Calculated properties

An O atom (bonded to 2 In and 1 Ga; 2.29 Å from the defect) at interstitial H (charge +1; as a hydroxyl; nearest metals Zn at 2.2 Å, Zn at 2.4 Å, In at 2.5 Å, Ga at 2.7 Å and Ga at 2.8 Å) in amorphous form of InGaZnO₄ was studied in LAK on r²SCAN geometries (remark: such values missed their lab check; a learned potential made the glass), where its ¹⁷O quadrupolar coupling constant C_Q equals 5.52 MHz.